DFT results

According to DFT-r2SCAN, an Y2Ni6B(111) slab (space group Fm-3m) (d_slab = 8.9 Å) has a mean distance to the nearest neighbour of 2.155 Å, a distance between the film's outermost nuclei of 7.291 Å and a shortest distance between two atoms of 1.974 Å.

At the DFT-r2SCAN level, the (010) surface of Hf2S3 (space group C2/m) (15.9 Å film) shows a mean distance to the nearest neighbour of 2.489 Å, a distance between the film's outermost nuclei of 14.46 Å and a shortest distance between two atoms of 2.423 Å.

At the DFT-r2SCAN level, a Mg5Zr4(101) slab (space group I4/mmm) (d_slab = 7.6 Å) shows a mean distance to the nearest neighbour of 2.983 Å, a distance between the film's outermost nuclei of 6.189 Å and a shortest distance between two atoms of 2.885 Å.

At the DFT-r2SCAN level, a Ba2Sr2Zn(110) slab (space group I4/mmm) (d_slab = 8.7 Å) shows a mean distance to the nearest neighbour of 3.752 Å, a distance between the film's outermost nuclei of 5.946 Å and a shortest distance between two atoms of 3.346 Å.

According to DFT-r2SCAN, a VNiGe(110) slab (space group P21/m) (d_slab = 11.3 Å) has a mean distance to the nearest neighbour of 2.409 Å, a distance between the film's outermost nuclei of 10.84 Å and a shortest distance between two atoms of 2.344 Å.

According to DFT-r2SCAN, a Sc4IrCu2Zn(10-10) slab (space group R-3m) (d_slab = 5.3 Å) has a mean distance to the nearest neighbour of 2.633 Å, a distance between the film's outermost nuclei of 4.214 Å and a shortest distance between two atoms of 2.541 Å.

According to DFT-r2SCAN, a Zr2C(11-20) slab (space group R-3m) (d_slab = 8.3 Å) has a mean distance to the nearest neighbour of 2.215 Å, a distance between the film's outermost nuclei of 6.628 Å and a shortest distance between two atoms of 2.147 Å.

According to DFT-PBEsol, a Ti3Fe4Ga(110) slab (space group P4/mmm) (d_slab = 6.2 Å) has a mean distance to the nearest neighbour of 2.454 Å, a distance between the film's outermost nuclei of 4.726 Å and a shortest distance between two atoms of 2.373 Å.

According to DFT-r2SCAN, a Hf5SnSb2(101) slab (space group I4/mcm) (d_slab = 5.0 Å) has a mean distance to the nearest neighbour of 2.894 Å, a distance between the film's outermost nuclei of 3.312 Å and a shortest distance between two atoms of 2.835 Å.

At the DFT-r2SCAN level, the (010) surface of GaAlB2P4 (space group Cm) (7.0 Å film) shows a mean distance to the nearest neighbour of 2.046 Å, a distance between the film's outermost nuclei of 5.895 Å and a shortest distance between two atoms of 1.913 Å.

At the DFT-r2SCAN level, a ScZr4Co5(110) slab (space group P4/mmm) (d_slab = 8.9 Å) shows a mean distance to the nearest neighbour of 2.641 Å, a distance between the film's outermost nuclei of 6.924 Å and a shortest distance between two atoms of 2.546 Å.

According to DFT-HSE06, an InAlN2(010) slab (space group Pna21) (d_slab = 13.3 Å) has a mean distance to the nearest neighbour of 1.921 Å, a distance between the film's outermost nuclei of 11.87 Å and a shortest distance between two atoms of 1.779 Å.